1. In$_3$S$_6$Sc(010) surface (P2$_1$/m), 5.7 Å film: r²SCAN surface energy 0.46 J/m^2
2. ZrInSn2 (P4/mmm), (110) surface, 10.9 Å film: mBEEF (remark: doubtful: it includes the strain energy of another functional's geometry) surface energy 0.65 J/m^2
3. AgBaP(11-20) surface (P6$_3$/mmc), 6.6 Å film: HSE surface energy 0.82 J/m^2
4. SiY$_3$(010) surface (Pnma), 4.5 Å film: HSE (remark: doubtful: it includes the strain energy of another functional's geometry) surface energy 1.19 J/m^2
5. Au$_3$Pd(10-10) surface (P6$_3$/mmc), 9.8 Å film: AM05 (remark: doubtful: it includes the strain energy of another functional's geometry) surface energy 1.33 J/m^2
6. Au$_2$GaTe$_3$(010) surface (Cc), 6.6 Å film: GGA-PBEsol surface energy 0.32 J/m^2
7. Ti2Fe (I4/mmm), (110) surface, 8.3 Å film: EAM (force field) surface energy 1.62 J/m^2
8. La$_2$PPt$_2$Sb(11-20) surface (P3m1), 4.4 Å film: GGA-PBEsol surface energy 1.02 J/m^2
9. RuTi$_2$W(110) surface (P4/mmm), 8.7 Å film: GGA-PBEsol surface energy 2.86 J/m^2
10. AgAu$_2$Zn(11-20) surface (R-3m), 5.8 Å film: SevenNet-l3i5 (machine-learned potential) surface energy 0.83 J/m^2
11. CuO$_3$Y(010) surface (Pbcm), 12.1 Å film: GGA-PBEsol surface energy 1.13 J/m^2
12. Au$_3$BaGe(100) surface (I4mm), 4.7 Å film: PET-OMAD-S (machine-learned potential) surface energy 0.65 J/m^2
13. BaGePd(001) surface (P2$_1$3), 10.1 Å film: MACE-MPA-0 (machine-learned potential) surface energy 0.71 J/m^2
14. BiCaCu(10-10) surface (P-62m), 6.2 Å film: HISS (remark: doubtful: it includes the strain energy of another functional's geometry) surface energy 0.80 J/m^2
15. C$_3$Cr$_2$Ta$_2$(110) surface (C2/m), 8.6 Å film: r²SCAN surface energy 3.29 J/m^2
16. GeSbV(100) surface (P4/nmm), 9.0 Å film: HSE (remark: doubtful: it includes the strain energy of another functional's geometry) surface energy 1.12 J/m^2
17. Ti2NiAu (P4mm), (110) surface, 4.5 Å film: GGA-PBEsol surface energy 1.78 J/m^2
18. Mg$_3$Rh$_4$V(110) surface (P4/mmm), 4.3 Å film: PET-OMat-S (machine-learned potential) surface energy 1.53 J/m^2
19. LiLa2ReO6 (P21/c), (010) surface, 8.5 Å film: r²SCAN surface energy 1.17 J/m^2
20. FrZnBi (P-6m2), (11-20) surface, 11.7 Å film: optPBE-vdW (remark: doubtful: it includes the strain energy of another functional's geometry) surface energy 0.31 J/m^2
21. ordered In$_2$S$_{1.5}$Se$_{1.5}$(100) surface (C2), 9.8 Å film: r²SCAN surface energy 0.37 J/m^2
22. In4GaTe3Se2 (R3m), (010) surface, 8.4 Å film: LDA (remark: doubtful: it includes the strain energy of another functional's geometry) surface energy 0.39 J/m^2
23. Bi$_2$Mg$_3$(0001) surface (R-3c), 17.2 Å film: PET-MAD-S 1.6 (machine-learned potential) surface energy 0.38 J/m^2
24. SrHg2In2 (I4/mmm), (100) surface, 6.9 Å film: SCAN+rVV10 (remark: doubtful: it includes the strain energy of another functional's geometry) surface energy 0.81 J/m^2
25. Ba2SrCa (R3m), (11-20) surface, 6.2 Å film: rev-vdW-DF2 (remark: doubtful: it includes the strain energy of another functional's geometry) surface energy 0.42 J/m^2
26. Ag$_3$Cu(110) surface (P4/mmm), 6.0 Å film: EAM (force field) surface energy 0.98 J/m^2
27. Cu2HgIn2S5 (Cm), (010) surface, 3.9 Å film: r²SCAN surface energy 0.39 J/m^2
28. AlFeHfPt(110) surface (F-43m), 8.7 Å film: r²SCAN surface energy 1.82 J/m^2
29. PSc$_3$(010) surface (Pnma), 12.4 Å film: LDA (remark: doubtful: it includes the strain energy of another functional's geometry) surface energy 1.66 J/m^2
30. CrCuAl (P4/nmm), (101) surface, 8.3 Å film: r²SCAN+rVV10 surface energy 2.67 J/m^2
31. O$_6$SrTa$_2$(010) surface (C2/m), 5.8 Å film: r²SCAN surface energy 1.02 J/m^2
32. Al5As3Sb2 (R3m), (11-20) surface, 8.3 Å film: LDA (remark: doubtful: it includes the strain energy of another functional's geometry) surface energy 0.73 J/m^2